Calculated properties

- AgCuAl₂Te₄ (I4̄2m), Te interstitial (Teᵢ): r2SCAN+rVV10 with HSE06 band edges (+1/0) defect level above the top of the valence band 0.45 eV, (+1/0) defect level below the bottom of the conduction band 1.04 eV
- Sr₁₁Mg₂Si₁₀ (C2/m), neutral vacancy on the Mg sublattice (V_Mg), Mg-rich conditions: r2SCAN formation energy without structural relaxation 2.11 eV, change in total magnetic moment 0.2 μB
- hexagonal La2O3 (P-3m1), (0001) surface, ending in O over La, from the bulk band edges: HSE06 VBM depth below vacuum 6.31 eV
- 6H-perovskite Ba₃MgSb₂O₉, vacancy on the O sublattice (V_O), 6h site at (0.52, 0.04, 0.25): HSE06 (remark: further charges may be stable) (+2/0) defect level above the top of the valence band 2.69 eV, (+2/0) defect level below the bottom of the conduction band 2.13 eV, (0/−2) defect level above the top of the valence band 4.05 eV, (0/−2) defect level below the bottom of the conduction band 0.77 eV
- KSc₂F₇ (Cmmm), Sc interstitial (Scᵢ): r2SCAN with HSE06 band edges (remark: further charges may be stable) no. of unpaired e⁻ (charge +3) 0.00, no. of unpaired e⁻ (charge +2) 1, no. of unpaired e⁻ (charge +1) 0.00
- Ta₄Zn₃ (P6/mmm), (101̄0) face, terminated by half a plane of Ta, with 2 Zn beneath and, on the other side, terminated by half a plane of Ta, with Ta₂Zn beneath: r2SCAN mean surface energy γ 2.64 J/m², mean direction-averaged surface stress (tensile positive) 1.8 N/m
- HfO₂ (Pca2₁), F–H defect pair (F_O–Hᵢ): HSE06 metastable (+2/+1) defect level above the top of the valence band 5.45 eV, metastable (+2/+1) defect level below the bottom of the conduction band 0.63 eV, metastable (+1/0) defect level above the top of the valence band 2.18 eV, metastable (+1/0) defect level below the bottom of the conduction band 3.90 eV, metastable (0/−1) defect level above the top of the valence band 5.63 eV, metastable (0/−1) defect level below the bottom of the conduction band 0.45 eV
- Ca₃MgTe₄ (P4/mmm), (001) face, MgTe-terminated, with CaTe beneath and, on the other side, CaTe-terminated, with CaTe and CaTe beneath: r2SCAN+rVV10 mean surface energy γ 0.38 J/m², mean direction-averaged surface stress (tensile positive) 0.3 N/m
- MgSiO₃ orthopyroxene, Si-on-Mg antisite (Si_Mg), direct coordinates 0.14 0.12 0.15, Wyckoff symbol 8c: r2SCAN with HSE06 band edges (remark: further charges may be stable) ZPL position for hole capture by a center of charge 0 4.74 eV, relaxation energy for hole capture in charge state 0 1.69 eV, ⟨ħω⟩ (h⁺ capture, initial q = 0) 77 meV, Huang–Rhys factor (lower bound) for hole capture in the 0 charge state 21.8, classical barrier height Eb for nonradiative h⁺ capture at q = 0 1.38 eV, emission maximum assuming radiative hole capture by a center of charge 0 3.05 eV
- Lu₂Si₂O₇ (C2/m), N atom occupying an O lattice site (N_O), direct coordinates 0 0 0.5, Wyckoff symbol 2c: r2SCAN with HSE06 band edges no. of unpaired e⁻ (charge +1) 2, no. of unpaired e⁻ (charge 0) 1, no. of unpaired e⁻ (charge -1) 0.00
- orthorhombic GeSe, As atom occupying a Se lattice site (As_Se): r2SCAN+rVV10 with HSE06 band edges (0/−1) defect level above the top of the valence band 0.05 eV, (0/−1) defect level below the bottom of the conduction band 1.31 eV
- Ta₂GaC MAX phase (P6₃/mmc), dilute Al dopant: r2SCAN (remark: it replaces Ga; with a chemical potential of -0.21 eV for the replaced atom) dissolution energy from the elemental solute -0.21 eV
- NaGaH₄ (Cmcm), (100) face, H-terminated, with NaGaH₂ beneath, from the bulk band edges: r2SCAN VBM depth below vacuum 7.04 eV
- MgAlON (Pca21), (110) surface, ending in O over Mg, from the bulk band edges: HSE06 VBM depth below vacuum 5.32 eV
- beta-Ga₂O₃ (C2/m), Li–S defect pair (Li_Ga–S_O): HSE06 E_bind (n-type limit, EF = Ec, isolated defects minus complex) 0.32 eV, E_bind (neutral defects, isolated defects minus complex) 2.44 eV
- Ni2P2O7 (C2/m), (110) surface, ending in 2 O over Ni: r2SCAN+U surface formation energy 0.61 J/m²